crystal	space group	case	method	remark	average volume per atom [A^3/atom]
Ni2PdCuSn4	P-3m1	-	MACE-MPA-0 (machine-learned potential)	-	18.8
Cu2In2Te3S	C2	uniaxial strain ε = +0.8% along [001]	r²SCAN	-	27.8
BaO	P6_3mc	-	optB88-vdW	-	24.5
SmYCo	Immm	(100)-plane biaxial strain: -1%	MACE-MPA-0 (machine-learned potential)	-	24.8
Zr2RuSi3	P63/mmc	-	HSE06	-	15.1
Ge2S3H2	R-3	-	r2SCAN+D3(BJ)	-	20.3
Mn2SiGe	P2_1	(001)-plane biaxial strain: -1.6%	r²SCAN	doubtful	12.4
MgHg3S2Se2	R3m	-2% biaxial strain in the (0001) plane	LDA	-	25.0
O2ClF	Cc	-	PBEsol+D3	-	14.3
Ti3Nb3Ir2	Pmm2	-	PBEsol	-	15.9
Nb2WVS8	Cmmm	-	r²SCAN	-	19.5
beta-O	R-3m	-	MACE-MPA-0+D3(BJ) (machine-learned potential)	-	19.2